Calculated properties

formula; symmetry; method; net moment [μB/atom]
hexagonal Hf6FeZn2; P-62m; r2SCAN meta-GGA; 0.00